| compound | case | functional | remark | quadrupole coupling C_Q of ¹¹⁵In [MHz] | field-gradient asymmetry η |
|---|---|---|---|---|---|
| amorphous InGaZnO4 (a-InGaZnO4) | In atom (with a share of the trapped electrons; neighbours O at 2.09 and 2.35 Å; nearest metal Zn at 2.77 Å; 1.39 Å from the defect) at an O vacancy (charge 0; the missing O was bonded to 2 In and 2 Zn; nearest metals In at 1.4 Å, Zn at 1.8 Å, In at 2.4 Å, Zn at 2.8 Å and In at 3.8 Å) | LAK on r2SCAN geometries | such values missed their lab check, which had only other elements; a learned potential made the glass | -589 | 0.47 |